Simulation summary

* [Ru(C7H3NO4)(H2O)3]⁺(aq), distorted octahedral, doublet, ligand bound by 2 carboxyl O and 1 ring N; ligand, in any protonation state: dipicolinate: ωB97M-V/SMD//B3LYP-D4 with no outer waters q_IAO(Ru) 1.35 e, intrinsic atomic orbital charge on the dipicolinate ligand -0.98 e, IAO charge per coordinated H2O (avg.) 0.21 e, partial charge on the most positive H atom from intrinsic atomic orbital analysis 0.452 e, integrated spin density on Ru 0.88
* zinc-blende Si0.5Ge0.5 in F-43m, Si-site Cu, an ordered alloy, charge -2, spin 1/2, about Cs symmetry, nucleus: Cu with 4 Ge at 2.32 to 2.36 Å, part of the defect, 2.36 Å from the atom with the most spin: DD-PBE0 on HSE06 geometries spin density integrated over the atom's Voronoi cell 0.189 electrons
* clean (0001) surface of ruthenium, reaction HfCl4 → HfCl3* + Cl* at a full inhibitor layer of bis(dimethylamino)dimethylsilane (bound by SiMe2(NMe2)2 → SiC6H17N2* + ½ H2; 1.9 per nm²), less one molecule per cell,, surface cell area 1.57 nm²: rev-vdW-DF2//r2SCAN+rVV10 (remark: not checked against measurements) ETS relative to the separated reactants -2.40 eV, ETS − EIS, with the adsorbed state as initial state (IS) 0.23 eV, inhibitor-induced shift in transition-state energy (inhibited minus uninhibited surface, each at its best site) -0.08 eV, reaction energy from the separated reactants to the adsorbed products -2.46 eV
* IrCuB in Fdd2, r2SCAN structure, axes c < a < b: LAK + Boltzmann transport with a constant relaxation time (remark: the same calculation in r2SCAN missed its lab check on Hall coefficients for a constant mean free path) ordinary low-field Hall coefficient RH for B ∥ a at 295 K (negative for electrons) 3.32 ×10⁻¹⁰ m³/C, ordinary low-field Hall coefficient RH for B ∥ b at 295 K (negative for electrons) -3.80 ×10⁻¹⁰ m³/C, low-field ordinary RH (295 K, H ∥ c) 1.13 ×10⁻¹⁰ m³/C, directionally averaged low-field Hall coefficient R0 at T = 295 K 0.216 ×10⁻¹⁰ m³/C
* Ni vacancy on Ni/Si-terminated fluorite NiSi2(331), lowest-energy termination, no surface reconstruction: RPBE (remark: the same calculation in r2SCAN missed its lab check on pure metals' adatoms; its lowest form is Si vacancy plus Si on Ni's site; a lower path may exist; this ideal face wouldn't be stable in equilibrium) migration barrier along [-110] 1.37 eV, transition-state energy relative to the unreconstructed defect for migration along [-110] 1.05 eV
* BCl3 on amorphous SiO2 bearing 4.1 nm⁻² F, intact molecule, surface coverage 0.69 nm^-2: r2SCAN+rVV10 (remark: one small patch, and a learned potential made the glass; the surface is metastable, as it has a lower form; at best metastable, as a reacted form is lower in r2SCAN+rVV10) net QTAIM charge of the adsorbate 0.02 e, adsorbate-induced shift of the vacuum level -0.03 eV
* amorphous Si3N4, surface groups: 4.3 NH2/nm² + 4.3 NH/nm², reaction [C5H7O2]* + HfCp2Me2 → Me* + [C5H7O2]Hf(C5H5)2Me (HfCp2Me2 = bis(cyclopentadienyl)dimethylhafnium) at a full inhibitor layer of acetylacetone (enol) (bound by Hacac + NH2* → C5H7O2* + NH3; 3.4 per nm²), 1.16 nm² periodic slab, gas held at 10 Pa: transition-state theory on optB88-vdW//r2SCAN+rVV10 (remark: not checked against measurements; from a constrained structure, not a true saddle; its edge-sharing tetrahedra may be unusually reactive; one patch of a glass that a learned potential made; the final products' energy is unknown; the slab has a lower form; with estimated vibrations) base-10 logarithm of the per-site net rate in s⁻¹ at 150 °C, assuming no competing reactions -54.7, base-10 logarithm of the per-site net rate in s⁻¹ at 250 °C, assuming no competing reactions -44.9, base-10 logarithm of the per-site net rate in s⁻¹ at 350 °C, assuming no competing reactions -38.1
* reaction Si(CH3)3(N(C(CH3)(NCH3))(CH3))* → Si(CH3)2(N(C(CH3)(NCH3))(CH3))* + CH3* on Cu(111): rev-vdW-DF2 (remark: this method missed its lab check) forward activation barrier from the adsorbed reactant 1.56 eV, saddle-point energy with respect to the gaseous reactant 0.59 eV